- CrB-type scandium monosilicide, Ru_{Si}, sublattice concentration 1/14: PET-OMat-S (machine-learned potential) ΔE_sub 1.13 eV
- Ba2PtZn3Ga4 (space group P-4m2), Al substituting for Pt, 1 in 4: DFT-r2SCAN a-axis lattice constant 4.457 Å, unit-cell parameter c 11.00 Å, average nearest-neighbor distance at the 4-coordinate dopant site 2.669 Å, relative change in mean atomic volume 0.412 %
- BrCsFeI2 (space group C2/m): DFT-r2SCAN formation energy per atom -1.19 eV/atom
- CoCu2 (space group P-6m2): PET-OMat-S (machine-learned potential) V/N 11.5 Å³ per atom